{"compound": "HfBr4 on partially silylated alpha-cristobalite SiO2(101) with 2.4 OSiMe3 and 2.4 OH per nm²", "system": "undissociated, 0.61 molecules/nm²", "method": "r2SCAN+rVV10", "remark": "distant slab atoms move, so it may depend on the cell's size; one of several forms of this termination", "min. d(Hf–O), adsorbate Hf to surface O [Å]": 2.29, "smallest H-acceptor separation among surface-donated O-H···Br hydrogen bonds [Å]": 2.46, "largest Br-Hf bond length change upon adsorption [Å]": 0.102}